Simulation summary

Formula & System & Method & Remark & d$_{TS}$(Ni-N), breaking bond [Å] & Magnitude of the TS imaginary frequency with the slab atoms held fixed [cm^-1] & net adsorbate charge at the transition state from Bader analysis [e] & E$_{ZPE}$(TS) − E$_{ZPE}$(IS) [eV] \\
\hline
the reaction Ni(dmap)* → Ni* + dmap* on Ni/Si-terminated NiSi(010) (axes b < a < c) & dmap: 1-dimethylamino-2-propoxide & rev-vdW-DF2 & - & 2.92 & 33 & -1.11 & -0.04 \\
the reaction Ni(iPr-dad)2* → Ni(iPr-dad)* + iPr-dad* on Al/Ni-terminated NiAl(110) precovered with 21.9 Ni per nm² & 1.64 nm² cell, iPr-dad: 1,4-diisopropyl-1,4-diazabutadiene & rev-vdW-DF2 & the barrier may be far too high, as the path may not begin at the reactant's lowest pose; the program warned about an electronic state; DFT didn't follow the whole path & 2.67 & 39 & -0.21 & -0.02 \\